Computed values

vdW-DF-C09 gives Ir substituting for Si in ZrNi2Si2 (I4/mmm) (1 in 10) (remark: doubtful: it includes the strain energy of another functional's geometry) a substitution energy of 2.01 eV.
PET-MAD-S 1.6 (machine-learned potential) predicts that Na substituting for Sr (13-fold site) in Ba5Sr5Mg2 (C2/m) (1 in 15) has a substitution energy of 0.19 eV.
rVV10 predicts that Pd substituting for Sb (Pd_Sb) in rhombohedral antimony telluride (R-3m) (1/14 substitution) has a substitution energy of 0.30 eV.
r²SCAN+rVV10 gives Ir substituting for Ru (Ir_Ru) (next to 4 Al, 6 Ru and 4 Ta) in TaRu5Al4 (P4/mmm) (1/20 substitution) a substitution energy of -0.36 eV.
PET-OMAD-S (machine-learned potential) gives Cd substituting for In (Cd_In) (6-fold site) in In3Bi3S8 (R-3m) (1/6 substitution) a substitution energy of -0.19 eV.
HSE06 hybrid DFT predicts that Cd substituting for Pd (Cd_Pd) (13-fold site) in Pd8SnAs2 (P-1) (1/24 substitution) (remark: doubtful: it includes the strain energy of another functional's geometry) has a substitution energy of 0.10 eV.
DFT-LDA predicts that Sb substituting for Mg (Sb_Mg) in ordered Mg0.5Zn0.5Se (I-42d) (1/8 substitution) (remark: doubtful: it includes the strain energy of another functional's geometry) has a substitution energy of 4.27 eV.
optB88-vdW gives Ca substituting for La (Ca_La) in LaYPt2 (Amm2) (1/6 substitution) (remark: doubtful: it includes the strain energy of another functional's geometry) a substitution energy of 0.28 eV.
r²SCAN+D3(BJ) gives S substituting for O (site 2 of 2) in NaHgPO4 (Cmcm) (1 in 16) a substitution energy of 2.97 eV.
r2SCAN meta-GGA predicts that Cl substituting for O (Cl_O) (next to 2 Bi and 2 In) in In2BiO5 (C2/c) (1/20 substitution) has a substitution energy of 0.94 eV.
MS0 predicts that Nb substituting for Ti (Nb_Ti) in TiCoNi2Al4 (P4/mmm) (1/4 substitution) (remark: doubtful: it includes the strain energy of another functional's geometry) has a substitution energy of 0.37 eV.
DFT (PBEsol) predicts that P substituting for S (P_S) (site 1 of 2) in In3Se2S2 (R3m) (1/8 substitution) has a substitution energy of 0.50 eV.
SevenNet-l3i5+D3(BJ) (machine-learned potential) gives Si substituting for Sn (Si_Sn) (site 2 of 4) in Sn4GeS4Se6 (P3m1) (1/12 substitution) a substitution energy of 0.09 eV.
DFT-LDA predicts that I substituting for Te (I_Te) (site 1 of 4) in Hf3S2Te4 (P3m1) (1/16 substitution) (remark: doubtful: it includes the strain energy of another functional's geometry) has a substitution energy of -0.78 eV.
DFT (PBEsol) predicts that Si substituting for Ge (Si_Ge) in LaYGeSe (R3m) (1/7 substitution) has a substitution energy of 0.41 eV.
HSE06 hybrid DFT predicts that P substituting for O (P_O) (5-fold site) in palmierite-type strontium orthovanadate (1/32 substitution) has a substitution energy of 6.20 eV.
DFT-LDA gives Sb substituting for Al (Sb_Al) (site 1 of 3) in TiAl2 (Cmmm) (1/24 substitution) (remark: doubtful: it includes the strain energy of another functional's geometry) a substitution energy of 0.97 eV.
MACE-MPA-0 (machine-learned potential) predicts that Ni substituting for Co (Ni_Co) in Ti2MoCo (P4/mmm) (1/8 substitution) has a substitution energy of -0.06 eV.
DFT-LDA predicts that Fe substituting for Co (Fe_Co) in ScCoAl5 (P4/mmm) (1/4 substitution) (remark: doubtful: it includes the strain energy of another functional's geometry) has a substitution energy of 0.50 eV.
PET-OMat-S (machine-learned potential) predicts that a Sc substitutional (Sc_W) (12-fold site) in β-tungsten (1/32 substitution) has a substitution energy of 1.03 eV.
PET-OMat-S (machine-learned potential) gives Ga substituting for Nb (Ga_Nb) in niobium monosulfide (P3m1) (1/18 substitution) a substitution energy of 1.78 eV.
DFT (PBEsol) gives Au substituting for Pd (Au_Pd) (site 2 of 4) in Pd9Cu2Bi (P4/mmm) (1/18 substitution) a substitution energy of -0.11 eV.
DFT (PBEsol) gives C substituting for N (C_N) (next to 2 Ga and 2 In) in In2Ga2AlN5 (Cm) (1/25 substitution) a substitution energy of 3.40 eV.
DFT (PBEsol) gives V substituting for Al in Ti5Al2C3 (R-3m) (1 in 8) a substitution energy of 2.07 eV.
r²SCAN+rVV10+SOC predicts that Si substituting for Ge in Mg2YCu2Ge2 (R-3m) (1 in 14) (remark: doubtful: it includes the strain energy of another functional's geometry) has a substitution energy of 0.03 eV.
DFT (PBEsol) gives Sn substituting for Cd (Sn_Cd) in CsCl-type TmCd (1/16 substitution) (remark: doubtful) a substitution energy of -0.86 eV.
DFT-LDA predicts that Sn substituting for Ga (Sn_Ga) (site 3 of 7) in InGa7Te3Se5 (P3m1) (1/21 substitution) (remark: doubtful: it includes the strain energy of another functional's geometry) has a substitution energy of 1.25 eV.
r²SCAN+SOC predicts that Pb substituting for In (Pb_In) in Zr5In (P-62m) (1/6 substitution) has a substitution energy of 0.29 eV.
r²SCAN+D3(BJ) gives K substituting for Sr in CsSrF3 (Pm-3m) (1 in 8) a substitution energy of 7.37 eV.
optB86b-vdW gives Cd substituting for Si (Cd_Si) in tetragonal diplatinum silicide (1/8 substitution) (remark: doubtful: it includes the strain energy of another functional's geometry) a substitution energy of 2.41 eV.
DFT (PBEsol) predicts that P substituting for Te (P_Te) (3-fold site) in AgInZrTe3 (P-1) (1/18 substitution) (remark: doubtful) has a substitution energy of 0.48 eV.
DFT (PBEsol) predicts that Ge substituting for P (Ge_P) (next to 3 Nb and 3 Ta) in Ta2Nb4As3P3 (C2) (1/9 substitution) has a substitution energy of 1.68 eV.